At the r2SCAN with HSE06 band edges level, a Fe_Al center in rhombohedral AlLaO3 (remark: a further charge may be stable; this method missed its lab check) shows a maximum stable charge state, q_max of 2 e and a lowest stable charge state q of -1 e.

According to HSE, W on Mg's site in MgZnSe2 [P-4m2] (an ordered alloy) has a maximum stable charge state, q_max of 2 e and a lowest stable charge state q of 0.00 e.

At the HSE level, an Y_Sn center in O4SnZn2 [P4_122] (remark: not checked against measurements) shows a maximum stable charge state, q_max of 1 e and a lowest stable charge state q of -1 e.

At the HSE level, a Pd_Mg center in MgO2Zn [Pmc2_1] (chemically ordered alloy) shows a maximum stable charge state, q_max of 2 e and a lowest stable charge state q of -1 e.

According to r2SCAN with HSE06 band edges, Re on Al's site in Al8SbAs7 [F-43m] (an ordered alloy, on the 16e site with 3 As + 1 Sb neighbours at a mean 2.49 Å) (remark: a charge may not be stable) has a maximum stable charge state, q_max of 2 e.

According to HSE, Si on Bi's site in BiSbTe3 [P2/m] (an ordered alloy) (remark: this method missed its lab check) has a maximum stable charge state, q_max of 1 e and a lowest stable charge state q of -1 e.

According to HSE, an Ag_Al center in zinc-blende AlSb (remark: a further charge may be stable) has a maximum stable charge state, q_max of 0.00 e and a lowest stable charge state q of -2 e.

According to r2SCAN+rVV10 with HSE06 band edges, a Pd_Sb center in stibnite S3Sb2 [Pnma] (substitutional on Wyckoff letter c (multiplicity 4), sulfur coordination number 5, mean neighbour distance 2.70 Å) has a maximum stable charge state, q_max of 1 e and a lowest stable charge state q of -3 e.